r2SCAN gives Sc$_{5}$GeS$_{5}$ (space group C2/m) a Bader partial charge averaged over Sc sites of 1.74 e, a Bader partial charge averaged over Ge sites of -1.82 e and a Bader partial charge averaged over S sites of -1.37 e.